First-principles data

| crystal | symmetry | functional | deformation potential E$_{def}$ of the valence band [eV] |
|---|---|---|---|
| Sr2AuSb | Fm-3m | strained cells' levels (r2SCAN, without spin-orbit coupling) | 0.3 |
| Cu$_2$MgSnTe$_4$ | I$\bar{4}$2m, No. 121 | strained cells' levels (r2SCAN, without spin-orbit coupling) | 1.6 |